Calculated properties

compound	space group	case	method	remark	result
amorphous indium-zinc oxide (1:1 In:Zn)	-	Zn atom (bonded to 4 O; 3.76 Å from the defect) at an O vacancy holding one H (charge -1; as H on metal; the missing O was bonded to 3 In and 1 Zn; nearest metals In at 1.7 Å, In at 2.3 Å, In at 2.5 Å, In at 2.5 Å and Zn at 3.5 Å)	r²SCAN	not checked against measurements; a learned potential made the glass; it may ionize in a larger cell; metals trap two of the electrons, and in HSE06 such forms are almost never as stable as charge +1; without the cell's charged background, about 0.2 eV higher per unit of positive charge; with the core hole its sign may differ	initial-state Zn 1s core-level shift (CLS) from the mean Zn binding energy in the defect-free film 0.73 eV; initial-state Zn 1s core-level shift (CLS) from the same atom's binding energy in the pristine structure -0.01 eV
Zr(NMe2)4 adsorbed on bare α-Al2O3(0001)	-	coverage 0.73 per nm², intact	rev-vdW-DF2//r2SCAN+rVV10	not checked against measurements	adsorption energy, defined as E(adsorbate/surface) − E(surface) − E(free adsorbate) -5.75 eV
a-InGaZnO₄ obtained at a quenching rate of 270 K ps⁻¹	-	O atom (bonded to 2 In and 2 Zn at 2.01 to 2.22 Å), defect-free, quenched sample 8	HSE06 on r2SCAN geometries	such values missed their lab check; a learned potential made the glass	¹⁷O QCC (C_Q) 1.48 MHz
Si–Si bond cleavage in the SiGe cluster model SiH(GeH₃)₂-SiH₃ by OH⁻ in aqueous solution	-	3 further explicit waters, etchant at 1 mol/L, associative path	LC-ωPBE-D3(BJ)/SMD//B3LYP-D4	this method missed its lab check; the change with temperature is unreliable	log10 k (Eyring, per bond, k in s⁻¹, 80 °C, 1 M etchant) -0.8
GaP	F4̄3m, #216	(110) antiphase boundary, after sliding sideways from the ideal structure, under 3% compressive strain along the plane's normal, counting the work against that constant stress, repeated every 28 Å	TASK on r2SCAN geometries	not checked against measurements	calculated decrease in band gap 0.498 eV; ΔEv relative to the perfect crystal 0.421 eV; ΔEc relative to the perfect crystal (positive = higher in energy) -0.077 eV
acid dissociation [HfF₂(OH)₂(H₂O)₂] ⇌ [HfF₂(OH)₃(H₂O)]⁻ + H⁺ in water	-	-	ωB97M-V/SMD//B3LYP-D4 with 12 explicit outer waters plus a DLPNO-CCSD(T) correction found without them	the same calculation in ωB97M-V/SMD missed its lab check; the method's mean absolute error on like measurements is 1.9 log units	pKa (25 °C) 4.1
AsGeSe	Pnna, #52	Niᵢ	r2SCAN+rVV10	this charge state isn't settled	Bader charge of the Ni atom in charge state +2 0.67 e
β-ZrF4(-111)	-	reaction ZrCl4* → Zr vacancy + ZrCl4(g) at a top Zr atom (originally bonded to 6 F), 1.80 nm² cell	RPBE//r2SCAN+rVV10	not checked against measurements; a state may be metastable	desorption energy of the volatile etch product -1.48 eV
gas-phase dissociative electron attachment e⁻ + Ta(OMe)2 → Ta(OMe)⁻ + OCH3	-	-	r2SCAN-D4//ωB97X-D3(BJ)	not checked against measurements; a ground state's spin is unsure	thermochemical threshold at 0 K 5.00 eV
monoclinic Hf₀.₅Zr₀.₅O₂, space group P21/c, doped with barium (3.12% of cation sites) and containing 1.56% compensating oxygen vacancies	-	clamped to the polar phase's (001) plane at +1% biaxial strain, in its own lowest orientation, one quasi-random Zr16Hf15BaO63 cell	PBEsol	not checked against measurements	calculated band-gap energy (counting any defect levels) 3.72 eV
amorphous indium-gallium oxide (2:1 In:Ga)	-	O atom (neighbours In at 2.09 Å (which has 3 O), In at 2.12 Å (6 O), In at 2.14 Å (5 O); 2.69 Å from the defect) at an O vacancy (charge +1; the missing O was bonded to 3 In; nearest metals In at 1.9 Å, In at 2.1 Å, In at 2.3 Å, In at 3.4 Å and In at 3.4 Å)	r²SCAN	not checked against measurements; a learned potential made the glass; this form is never the stable one in HSE06	¹⁷O isotropic hyperfine coupling constant -55.0 MHz; ¹⁷O HFC tensor principal value of least magnitude -46.0 MHz; principal value of A(¹⁷O) with the second-largest magnitude -46.4 MHz; largest-magnitude ¹⁷O A-tensor principal component -72.6 MHz
In-Ga-Zn oxide (amorphous, 3:1:2 metal atomic ratio)	-	O atom (bonded to 4 In; 2.94 Å from the defect) at an O vacancy (charge 0; the missing O was bonded to 2 In and 1 Ga; nearest metals In at 1.7 Å, In at 1.9 Å, Ga at 2.3 Å, In at 3.3 Å and In at 3.7 Å)	r²SCAN	not checked against measurements; a learned potential made the glass; it may ionize in a larger cell; with the core hole its sign may differ	initial-state O 1s core-level shift (CLS) from the mean O binding energy in the defect-free film -0.30 eV; initial-state O 1s core-level shift (CLS) from the same atom's binding energy in the pristine structure 0.00 eV
SiMe3(OH) adsorbed on α-cristobalite SiO2(101) with 2.4 OSiMe3 and 2.4 OH per nm²	-	coverage 0.61 per nm², intact	r2SCAN+rVV10	distant slab atoms move, so it may depend on the cell's size; one of several forms of this termination	adsorption-induced deformation energy of the surface 0.26 eV; deformation energy of the adsorbate 0.05 eV; interaction energy of the deformed adsorbate and surface -1.02 eV; change in nonlocal dispersion energy on adsorption -0.49 eV
bare (0001) face of ruthenium	-	triisobutylaluminium adsorbed, 1.57 nm² cell	RPBE//r2SCAN+rVV10	not checked against measurements	molecular adsorption energy, E(surface + molecule) − E(surface) − E(molecule) 0.27 eV
amorphous HfO₂ with 6.7 OH/nm²	-	reaction O-H* + Ru(EtCp)2 → O-Ru(EtCp)* + EtCpH (Ru(EtCp)2 = bis(ethylcyclopentadienyl)ruthenium) at a full inhibitor layer of butanethiol (bound by BuSH + OH* → C4H9S* + H2O; 3.3 per nm²), 1.19 nm² cell	ωB97M-V//r2SCAN+rVV10	not checked against measurements; one patch of a glass that a learned potential made; the separated products may be too high	reaction energy between isolated reactants and isolated products 1.05 eV
gaseous NiCl(NH2)	-	name: amidochloronickel	r2SCAN-D4//ωB97X-D3(BJ)	not checked against measurements	vertical ionization potential 9.50 eV; VEA 1.83 eV; adiabatic electron affinity EA_ad 1.84 eV; anion vertical detachment energy 1.89 eV